DFT results

[PBEsol] LaIrPdGa2 (P4/nmm), (100) surface, 4.3 Å film (remark: doubtful): density of states within about 0.2 eV of the Fermi energy = 0.490 states/eV per atom
[optB88-vdW] KZrTe2 (R3m): density of states within about 0.2 eV of the Fermi energy = 0.613 states/eV per atom, mean Fermi velocity ⟨vF⟩ = 3.651 10⁵ m/s
[HSE06] RhCu5 (Cmmm), (100) surface plane, 5.5 Å film: density of states within about 0.2 eV of the Fermi energy = 0.349 states/eV per atom
[PBEsol] HfCu2 (I4/mmm), (110) surface, 11.5 Å film: density of states within about 0.2 eV of the Fermi energy = 0.472 states/eV per atom